Simulation summary

With HISS, we obtain for the (11-20) surface of Ga4AlN2As3 [R3m] (3.7 Å film) a VBM depth below vacuum of 6.20 eV.
With hybrid DFT (HSE06), we obtain for a two-dimensional structure of GaHgTeI (remark: doubtful) a VBM depth below vacuum of 6.00 eV.
Calculations on the Ge3C2(110) surface [Imm2] (film thickness 8.1 Å) with HISS+SOC (remark: doubtful: this k-mesh is coarse for a metal) yield a VBM depth below vacuum of 5.02 eV.
Calculations on the CuAgF6(10-10) surface [R-3] (film thickness 6.1 Å) with DFT (r2SCAN) yield a VBM depth below vacuum of 9.14 eV.
With HSE06+D3(BJ), we obtain for a two-dimensional structure of Ga4Se3S [C2/m] (3-layer stack) (remark: doubtful) a VBM depth below vacuum of 5.87 eV.
With hybrid DFT (HSE06), we obtain for the AlSc3N4(010) surface [Pmmn] (film thickness 11.1 Å) a VBM depth below vacuum of 4.29 eV.
With HSE12, we obtain for a sheet of YAsS4 [P-1] (2 layers) a VBM depth below vacuum of 7.49 eV.
With HLE17, we obtain for a two-dimensional structure of SnP2O6F2 [P-3] (layer count 1) a VBM depth below vacuum of 10.85 eV.
With hybrid DFT (HSE06), we obtain for the CsO2Cl(100) surface [Cmcm] (film thickness 16.2 Å) a VBM depth below vacuum of 5.82 eV.
Calculations on the SrBaSi(100) surface [Pnma] (film thickness 16.8 Å) with SG4 yield a VBM depth below vacuum of 1.71 eV.
Calculations on a (001)-oriented film of ZnNaKSe2 (film thickness ~8 Å, plane indexed on the ordered lattice, Te replacing the outermost Se atoms) with DFT-LDA yield a VBM depth below vacuum of 4.93 eV.
Calculations on the (110) surface of WTiO4 [Pmc21] (3.6 Å film) with DFT-LDA yield a VBM depth below vacuum of 5.06 eV.
With DFT (PBEsol), we obtain for the Hg4BeTe5(010) surface [Cm] (film thickness 8.9 Å) a VBM depth below vacuum of 4.97 eV.
With DFT (r2SCAN), we obtain for the CoSrSeO6(11-20) surface [P312] (film thickness 4.9 Å) a VBM depth below vacuum of 7.05 eV.
With hybrid DFT (HSE06), we obtain for the Ni2SrF6(11-20) surface [P-31m] (film thickness 10.4 Å) a VBM depth below vacuum of 8.29 eV.
With DFT (r2SCAN), we obtain for the (100) surface of Ba2ThAg2Se5 [C2/m] (6.3 Å film) a VBM depth below vacuum of 3.83 eV.